B3LYP-D4/C-PCM gives the fourth intermediate in the aqueous cleavage of the Si-N bond of SiF2-NH in the ring SiF2NH(SiH2NH)3 (a cluster model of silicon nitride) by HF2⁻ (3 further explicit waters, etchant at 1 mol/L, associative path; at this point: adduct) a distance between the central Si and the leaving N of 1.961 angstrom, a length of the new Si-O bond of 1.868 angstrom and an angle between the newly formed bond and the leaving-group bond of 83 °.
B3LYP-D4/C-PCM gives the first transition state in the aqueous cleavage of the Si-N bond of Si(NHSiH3)F2-NHSiH3 (a cluster model of silicon nitride) by H2PO4⁻ (3 further explicit waters, etchant at 1 mol/L, associative path; at this point: Si-O forms) a distance between the central Si and the leaving N of 1.731 angstrom, a magnitude of the imaginary wavenumber of 108 cm-1, an internuclear distance of the nascent Si–O bond of 2.403 angstrom and an angle θ between the incipient bond and the bond to the leaving group (LG) of 88 °.
ωB97X-D3(BJ) predicts that the transition state of the gas-phase protolysis SiH3N(CH3)2 + CH3C(O)OH → SiH3OC(CH3)(O) + HN(CH3)2 (singlet path) has a Si-N distance (breaking bond) of 1.82 angstrom, a Mayer bond order for the Si-N bond being cleaved of 0.84, a H-O distance (breaking bond) of 1.24 angstrom, a Mayer bond order for the H-O bond being cleaved of 0.55, a distance between the Si and O atoms of the bond being made of 2.40 angstrom and a MBO(Si···O) for the bond being formed of 0.23.
B3LYP-D4/C-PCM predicts that the third intermediate in the aqueous cleavage of the Si-N bond of Si(SiH3)2(NH2)-NHSiH3 (a cluster model of silicon-rich nitride) by HF2⁻ (3 further explicit waters, etchant at 1 mol/L, associative path; at this point: adduct) has a distance between the central Si and the leaving N of 2.035 angstrom.
B3LYP-D4/C-PCM predicts that the third transition state in the aqueous cleavage of the Si-N bond of Si(NHSiH3)F2-NHSiH3 (a cluster model of silicon nitride) by OH⁻ with N(CH3)4⁺ (3 further explicit waters, etchant at 1 mol/L, its parts already together, associative path; at this point: Si-N breaks and H transfer) has a distance between the central Si and the leaving N of 2.072 angstrom and a magnitude of the imaginary wavenumber of 334 cm-1.
B3LYP-D4/C-PCM predicts that the first transition state in the aqueous cleavage of the Si-N bond of Si(CH3)(OH)2-NHSiH3 (a cluster model of SiCN) by HF with HCl (3 further explicit waters, etchant at 1 mol/L, its parts already together, associative path; at this point: Si-F forms and H transfer) has a distance between the central Si and the leaving N of 1.926 angstrom, a magnitude of the imaginary wavenumber of 224 cm-1, an internuclear distance of the nascent Si–F bond of 2.278 angstrom and an angle θ between the incipient bond and the bond to the leaving group (LG) of 176 °.
B3LYP-D4/C-PCM gives the fourth intermediate in the aqueous cleavage of the Si-N bond of SiF2-NH in the ring SiF2NH(SiH2NH) (a cluster model of silicon nitride) by H3PO4 (3 further explicit waters, etchant at 1 mol/L, associative path; at this point: adduct) a distance between the central Si and the leaving N of 2.003 angstrom.
B3LYP-D4/C-PCM gives TS2 of aqueous HF2⁻/NH4⁺ etching of the Si-N bond in Si(NH2)2(OH)-NH2, a silicon nitride cluster (3 further explicit waters, etchant at 1 mol/L, its parts already together, associative path; at this point: Si-N breaks) a distance between the central Si and the leaving N of 2.926 angstrom and a magnitude of the imaginary wavenumber of 68 cm-1.